Task: estimate the DFT-LDA result for WRuCN (#25).
Answer: magnetic moment 0.00 μ_B/atom

Task: estimate the SevenNet-0 (machine-learned potential) result for In<sub>6</sub>ZnGeN<sub>8</sub> (#156) (remark: without LO-TO splitting).
Answer: highest phonon wavenumber at q = 0 (without LO–TO splitting) 581 cm⁻¹

Q: What does DFT-LDA give for Sn<sub>4</sub>Cu<sub>3</sub>Pt (#10) (+2% (010) biaxial strain)?
A: The V/N is 18.7 Å³/atom.

Q: What does r²SCAN give for HfTiO4 (R-3m)?
A: The V/N is 9.9 Å³/atom.

Q: What does GGA-PBEsol give for InGaPAs (R3m) (+0.5% biaxial strain in the (0001) plane)?
A: The E<sub>strain</sub> is 0.442 meV per atom and the average of the two in-plane principal stresses (tension taken as positive) is 0.664 GPa.

Q: What does GGA-PBE give for Ti<sub>3</sub>GeO<sub>8</sub> (#123) (fixed Hf<sub>3</sub>GeO<sub>8</sub> cell)?
A: The avg. NN distance r<sub>NN</sub> is 2.176 Å and the Ti-site bond length averaged over the 8 nearest neighbours is 2.176 Å.

Q: What does r²SCAN give for Ni<sub>3</sub>PtPd<sub>3</sub>Fe (#115)?
A: The magnetic moment is 0.81 μ_B/atom.

Q: What does r²SCAN give for Fe<sub>3</sub>PdCo<sub>3</sub> (#146)?
A: The magnetic moment is 2.01 μ_B/atom.

Task: estimate the DFT-LDA result for Pb7SSe3Te3 (Cm).
Answer: V/N 28.9 Å³/atom

Task: estimate the GW (G₀W₀@PBEsol) result for HfZr3O8 (P-42m) (-1% biaxial strain in the (110) plane).
Answer: calculated E<sub>gap</sub> 5.72 eV

Q: What does revPBE give for InZr<sub>2</sub>S<sub>3</sub> (#164)?
A: The average DOS within approximately ±0.2 eV of the Fermi level is 0.474 states/eV per atom.

Q: What does GGA-PBE give for BiSe<sub>2</sub> (#12)?
A: The calculated E<sub>gap</sub> is 0.61 eV.

Q: What does BLYP give for Au<sub>3</sub>Pd<sub>2</sub>Ir (#12)?
A: The V/N is 17.8 Å³/atom.

Q: What does GGA-PBEsol give for GaAl<sub>3</sub>B<sub>2</sub>N<sub>6</sub> (#1)?
A: The density ρ is 4.005 g/cm³, the avg. NN distance r<sub>NN</sub> is 1.695 Å, the a is 4.693 Å, the cell parameter along the b axis is 5.104 Å, the c is 5.118 Å and the Ga-site bond length averaged over the 4 nearest neighbours is 1.943 Å.

Task: estimate the GGA-PBEsol result for HgZnCd<sub>4</sub>Te<sub>6</sub> (#6) (uniaxial strain ∥ [010]: +2.25%).
Answer: direction-averaged hole mass m<sub>h</sub> (harmonic mean) 0.113 m₀, E<sub>strain</sub> 2.105 meV per atom and axial stress under uniaxial loading (tensile positive) 0.903 GPa

Task: estimate the GGA-PBE result for W<sub>2</sub>CO (#187) (fixed Nb<sub>2</sub>CO cell).
Answer: avg. NN distance r<sub>NN</sub> 2.220 Å and W-site bond length averaged over the 6 nearest neighbours 2.270 Å